First-principles data

According to r2SCAN, Y₃Fe₄Ge₂Si₄ in Cmmm, no. 65 has an enthalpy of formation of -0.56 eV/atom.

At the r2SCAN level, LaSc2N3 in Pm shows an enthalpy of formation of -1.89 eV/atom.

At the r2SCAN level, GeVO₄ in Cmmm, no. 65 shows an enthalpy of formation of -2.21 eV/atom.

At the r2SCAN+rVV10 level, AuSn₂SiAs₃ in Pc, no. 7 shows an enthalpy of formation of -0.07 eV/atom.

At the r2SCAN+rVV10 level, BiGaZrO₅ in P-1, no. 2 shows an enthalpy of formation of -2.51 eV/atom.

According to r2SCAN, Ba2CuNbO6 in I41/amd has an enthalpy of formation of -2.53 eV/atom.

According to r2SCAN, Sr₂ZnAsN in P2₁/m, no. 11 has an enthalpy of formation of -1.00 eV/atom.

According to r2SCAN+rVV10, ZrCoNi₂P in Pmmn, no. 59 has an enthalpy of formation of -0.73 eV/atom.

According to r2SCAN, Y₂Ge₂VN₅ in P-42₁m, no. 113 (no spin) has an enthalpy of formation of -0.94 eV/atom.

According to r2SCAN+rVV10, AlTiS3 in I41/amd has an enthalpy of formation of -1.40 eV/atom.

According to r2SCAN+U+rVV10, CoMo₂F₁₂ in P-1, no. 2 has an enthalpy of formation of -2.56 eV/atom.

According to r2SCAN+U, CoO in Ama2, no. 40 has an enthalpy of formation of -1.08 eV/atom. As measured, CoO (cubic, Fm-3m) has a formation enthalpy of -238.9 kJ/mol (298 K).